DFT results

With GGA-PBEsol, we obtain for ScCuOTe (P4/nmm) a C13 of 53.59 GPa, a C33 of 137.4 GPa, a C44 of 25.70 GPa, a Poisson's ratio from the Hill-averaged bulk and shear moduli of 0.311, a polycrystalline longitudinal sound velocity of 4.735 km/s and a polycrystalline shear wave velocity of 2.481 km/s.